Simulation summary

| Formula | Space group | System | Theory | Remark | Result |
|---|---|---|---|---|---|
| Ir2NbAl | P4/mmm | - | PBEsol+SOC | - | highest phonon energy ħω_max 49 meV |
| KAgNpS3 | Cmcm | - | r2SCAN | - | highest lattice vibrational frequency 295 1/cm; average phonon wavenumber 159 1/cm; Debye temperature from the mean phonon frequency 305 K; width of the largest phonon bandgap 39 1/cm; E_ZPE 29.6 meV atom⁻¹; heat capacity per unit mass at constant volume and 298 K 0.293 J/g·K |
| Ba4SbAsO | I4mm | - | r2SCAN+rVV10 and r2SCAN | - | average LO phonon energy 21 meV |
| CaLa2HfO6 | R3 | - | r2SCAN | signs depend on the cell's orientation | r13 Pockels coefficient -3.95 pm/V; r11 Pockels coefficient -1.37 pm/V; r22 Pockels coefficient -1.21 pm/V; r33 Pockels coefficient 0.52 pm/V; r51 Pockels coefficient -0.43 pm/V; r41 Pockels coefficient 0.10 pm/V |
| zirconium tin carbide MAX phase | - | - | r2SCAN | - | electron-phonon coupling strength 0.35; share of the total EPC constant due to the three lowest-frequency phonon branches 25 %; superconducting critical temperature T_c 0.13 K; T_c^aniso 0.21 K; McMillan T_c 0.15 K; T_c^AD 0.15 K |
| LiCrS2 | P-3m1 | at 600 K | r2SCAN | - | median heat-carrier MFP 8.8 nm; median phonon group velocity (heat-carrying modes) 3.6 km s⁻¹; median lifetime of the phonons responsible for heat conduction 2.6 ps |
| Ag2S (silver sulfide) | Cmcm | n-type carriers | r2SCAN+SOC | - | thermopower at 300 K for a doping level of 1e+18 cm⁻³ -397 μV K⁻¹; thermopower at 300 K for a doping level of 1e+19 cm⁻³ -205 μV K⁻¹; thermopower at 300 K for a doping level of 1e+20 cm⁻³ -60 μV K⁻¹; thermopower at 300 K for a doping level of 1e+21 cm⁻³ -40 μV K⁻¹ |
| Cd2GeSiP4 | I-4 | - | r2SCAN | - | highest lattice vibrational frequency 480 1/cm; highest zone-centre LO frequency 480 1/cm; average phonon wavenumber 243 1/cm; Debye temperature from the mean phonon frequency 466 K; width of the largest phonon bandgap 63 1/cm; E_ZPE 45.2 meV atom⁻¹ |
| CdBeTe2 | Cm | - | r2SCAN+rVV10 | - | heat capacity per unit mass at constant volume and 298 K 0.242 J/g·K |
| BiFe2InO6 | R3 | at 600 K | r2SCAN+U | - | phonon frequency below which 50% of the heat is carried for a grain size of 100 nm 55 1/cm; phonon frequency below which 90% of the heat is carried for a grain size of 100 nm 223 1/cm |
| AgHg2AlSe4 | I-42m | holes | HSE06+SOC | - | (S²σ/τ)_max at T = 300 K subject to abs(S) ≥ 100 μV/K 13 ×10¹⁰ W/(m K² s) |
| brannerite-type cadmium metavanadate | C2/m | at 600 K | r2SCAN | - | κ-weighted median phonon group velocity for transport along the most conductive direction 2.6 km s⁻¹; median lifetime of the phonons responsible for heat conduction along the easiest heat-flow direction 0.52 ps |
| Ba3Y2F12 | P4/mbm | - | r2SCAN | - | one-dimensional r.m.s. amplitude of vibration of barium atoms at 298 K 0.102 Å; one-dimensional r.m.s. amplitude of vibration of yttrium atoms at 298 K 0.096 Å; one-dimensional r.m.s. amplitude of vibration of fluorine atoms at 298 K 0.128 Å |
| ordered Mg0.25Zn0.75WO4 | P2 | - | r2SCAN | - | conduction-band Fröhlich electron–phonon coupling constant 2.86; stabilisation energy of the electron polaron 205 meV; conduction-band polaron mass 3.0 m₀; α_h 4.65; polaronic binding energy of a hole 336 meV; average LO phonon energy 69 meV |
| BaAg2S2 | P-3m1 | hole-type charge carriers | HSE06+SOC | - | thermopower at 900 K for a doping level of 1e+18 cm⁻³ 762 μV K⁻¹; thermopower at 900 K for a doping level of 1e+19 cm⁻³ 564 μV K⁻¹; thermopower at 900 K for a doping level of 1e+20 cm⁻³ 368 μV K⁻¹; thermopower at 900 K for a doping level of 1e+21 cm⁻³ 188 μV K⁻¹ |
| CsHgBr3 | P3_121 | - | r2SCAN | - | powder d_eff 0.01 pm/V; maximum SHG coefficient d for parallel pump and harmonic polarizations 0.01 pm/V; Miller coefficient 0.000 pm/V |